Calculated properties

Crystal  Case  Functional  Remark  Result
β-Si₃N₄(0001) slab covered with 6.0 Cl/nm² and 6.0 NH/nm²  etch step (*N)2(*NH)SiCl + HCl(g) → (*N)(*NH)SiCl2 + *NH (HCl breaking the Si-N back bond (to *N)), A_cell = 1.50 nm²  r2SCAN+rVV10  one edge is a state of the slab's back  highest occupied level of the slab (before the step, relative to vacuum) -6.42 eV; lowest unoccupied level of the slab (before the step, relative to vacuum) -1.85 eV
α-cristobalite SiO2(101) with 4.9 single silanols per nm²  reaction O-AlH2(NEtMe2)* + H2O → O-AlH(OH)(NEtMe2)* + H2 (co-reactant's ligand exchange; following O-H* + AlH3(NEtMe2) → O-AlH2(NEtMe2)* + H2; the grafted Al is bonded to one O of the surface), 1.63 nm² cell  r2SCAN+rVV10  -  highest occupied level of the slab (before the step, relative to vacuum) -6.58 eV; lowest unoccupied level of the slab (before the step, relative to vacuum) -0.93 eV; change in the cell's outward dipole (at the transition state, from the surface before the step) 0.03 e Å
clean InP(001)-2×4 with heterodimers  reaction H2Se(g) → SeH* + H* (dissociative adsorption; SeH goes to the In atom and H to the P atom) at the two atoms of one dimer (bare In and bare P), A_cell = 2.77 nm²  r2SCAN+rVV10  its k-points omit Γ, so the gap may be too wide  highest occupied level of the slab (before the step, relative to vacuum) -4.67 eV; lowest unoccupied level of the slab (before the step, relative to vacuum) -3.30 eV
a-Si₂N₂O with coverages of 1.7 nm⁻² for NH₂, 3.4 nm⁻² for OH and 3.4 nm⁻² for NH  etch step (*N)(*O)2Si(OH) + H2O(g) + H2O(g) → (*O)2Si(OH)2 + *NH + H2O(g) (H2O breaking the Si-N back bond, with a second H2O as the proton's relay), scission of the 1.71 Å bond at the Si with starting bonds Si-O 1.62, 1.63, 1.63 Å and Si-N 1.71 Å, in-plane cell area 1.18 nm²  r2SCAN+rVV10  its edge-sharing tetrahedra may be unusually reactive; one patch of a glass that a learned potential made; one site of one small amorphous model; the surface is metastable, as it has a lower form  highest occupied level of the slab (after the step, with any gaseous product gone, relative to vacuum) -5.54 eV; lowest unoccupied level of the slab (after the step, with any gaseous product gone, relative to vacuum) -1.13 eV; change in the cell's outward dipole (after the step, with any gaseous product gone, from the surface before the step) 0.14 e Å
a-Al₂O₃ (7.2 F/nm²)  etch step *AlF + *O + HF(g) + H2O(g) → *AlF-F + *O-H + H2O(g) (HF splitting its H-F bond over AlF and O, with H2O as the proton's relay), at a site with one Al whose initial F bond is 1.78 Å and whose O bonds are 1.80, 1.88, 1.88 and 1.88 Å, lateral cell area 1.11 nm²  r2SCAN+rVV10  one patch of a glass that a learned potential made; one site of one small amorphous model; the surface is metastable, as it has a lower form  highest occupied level of the slab (before the step, relative to vacuum) -8.39 eV; lowest unoccupied level of the slab (before the step, relative to vacuum) -3.91 eV
GaN(101̄0) with every surface Ga capped by one NH₂ and every surface N by one H  reaction N-H* + InMe3 → N-InMe2* + CH4 (first ligand exchange), A_cell = 0.99 nm²  r2SCAN+rVV10  -  highest occupied level of the slab (after the step, with any gaseous product gone, relative to vacuum) -5.13 eV; lowest unoccupied level of the slab (after the step, with any gaseous product gone, relative to vacuum) -3.10 eV; change in the cell's outward dipole (after the step, with any gaseous product gone, from the surface before the step) -0.31 e Å
otherwise H-covered Si(110)  reaction CH3* + H* → CH4(g) (recombinative desorption) at two top atoms that face each other across a trough (Si-CH3 and Ge-H), 1.25 nm² cell  r2SCAN+rVV10  its k-points omit Γ, so the gap may be too wide  highest occupied level of the slab (before the step, relative to vacuum) -5.17 eV; lowest unoccupied level of the slab (before the step, relative to vacuum) -3.11 eV; highest occupied level of the slab (after the step, with any gaseous product gone, relative to vacuum) -5.07 eV
AlN(101̄0) with each topmost Al capped by one OH and each topmost N by one H  etch step *Al + *OH + HCl(g) + H2O(g) → *Al-Cl + H2O(g) + H2O(g) (HCl turning OH into H2O, with H2O as the proton's relay), A_cell = 0.93 nm²  r2SCAN+rVV10  the surface is metastable, as it has a lower form  highest occupied level of the slab (before the step, relative to vacuum) -6.95 eV; lowest unoccupied level of the slab (before the step, relative to vacuum) -1.85 eV; highest occupied level of the slab (after the step, with any gaseous product gone, relative to vacuum) -7.27 eV; lowest unoccupied level of the slab (after the step, with any gaseous product gone, relative to vacuum) -2.15 eV
fluorinated (111) facet of bixbyite-phase Y₂O₃ with 3.1 bridge-bonded F per nm²  etch step *YF2 + HF(g) → *YF2-F + H (on 1 O) (HF splitting its H-F bond), A_cell = 1.94 nm²  r2SCAN+rVV10  -  highest occupied level of the slab (before the step, relative to vacuum) -6.08 eV; lowest unoccupied level of the slab (before the step, relative to vacuum) -1.84 eV
SiC (4H polytype, (0001̄) surface, each top C singly H-terminated)  etch step (*Si)3CH + NF2(g) → (*Si)3C• + NHF2(g) (NF2• taking H), A_cell = 0.98 nm²  r2SCAN+rVV10  on the hexagonally stacked one of this polytype's two terraces  highest occupied level of the slab (after the step, with any gaseous product gone, relative to vacuum) -4.19 eV; lowest unoccupied level of the slab (after the step, with any gaseous product gone, relative to vacuum) -3.00 eV; change in the cell's outward dipole (after the step, with any gaseous product gone, from the surface before the step) -0.06 e Å
clean m-HfO₂(1̄11)  reaction AlCl3 → AlCl2* + Cl* (dissociative adsorption), A_cell = 1.31 nm²  r2SCAN+rVV10  -  highest occupied level of the slab (before the step, relative to vacuum) -6.86 eV; lowest unoccupied level of the slab (before the step, relative to vacuum) -2.34 eV; change in the cell's outward dipole (with the products adsorbed, from the surface before the step) -0.40 e Å
H-covered Si(111)  reaction SnH4(g) + H* → SnH3* + H2(g) (exchange with a surface group; the molecule's Sn atom gives one of its own H atoms to the leaving group, and takes the surface's) at a surface Si atom, 1.15 nm² cell  r2SCAN+rVV10  its k-points omit Γ, so the gap may be too wide  highest occupied level of the slab (before the step, relative to vacuum) -5.00 eV; lowest unoccupied level of the slab (before the step, relative to vacuum) -3.74 eV; highest occupied level of the slab (after the step, with any gaseous product gone, relative to vacuum) -5.03 eV; lowest unoccupied level of the slab (after the step, with any gaseous product gone, relative to vacuum) -3.77 eV
(2×1) Ge(100) with one hydrogen atom chemisorbed on each atom of the surface dimers  etch step (*Ge)Ge(OH)3 + H2O(g) → *GeH + Ge(OH)4(g) (H2O breaking the last Ge-Ge back bond; once the site has reacted with 2 H2O), A_cell = 1.28 nm²  r2SCAN+rVV10  its k-points omit Γ, so the gap may be too wide; may include the relief of strain in an etched pit  highest occupied level of the slab (after the step, with any gaseous product gone, relative to vacuum) -4.94 eV; lowest unoccupied level of the slab (after the step, with any gaseous product gone, relative to vacuum) -3.44 eV
diamond(100)-(2×1), with one H on each dimer atom  etch step (*C)2(*CH)CH + H2O(g) → (*C)2(*CH)C(OH) + H2(g) (H2O replacing H), A_cell = 1.01 nm²  r2SCAN+rVV10  its k-points omit Γ, so the gap may be too wide  highest occupied level of the slab (before the step, relative to vacuum) -4.66 eV; lowest unoccupied level of the slab (before the step, relative to vacuum) -0.30 eV; highest occupied level of the slab (after the step, with any gaseous product gone, relative to vacuum) -4.72 eV
hexagonal La₂O₃(0001) surface, bare  etch step CH2F2(g) → CH2F (on 1 La and 1 O) + F (on 3 La), with the surface's La-O formed (CH2F2 breaking its C-F bond), A_cell = 1.20 nm²  r2SCAN+rVV10  -  highest occupied level of the slab (before the step, relative to vacuum) -5.80 eV; lowest unoccupied level of the slab (before the step, relative to vacuum) -1.34 eV; change in the cell's outward dipole (at the transition state, from the surface before the step) 0.06 e Å
hydroxylated β-Ga₂O₃(010) facet with 5.8 terminal OH and 5.8 bridging OH per square nanometre  reaction O-H* + SiCl4 → O-SiCl3* + HCl (first ligand exchange), A_cell = 1.37 nm²  r2SCAN+rVV10  -  highest occupied level of the slab (before the step, relative to vacuum) -6.92 eV; lowest unoccupied level of the slab (before the step, relative to vacuum) -3.52 eV; highest occupied level of the slab (after the step, with any gaseous product gone, relative to vacuum) -7.45 eV; lowest unoccupied level of the slab (after the step, with any gaseous product gone, relative to vacuum) -4.03 eV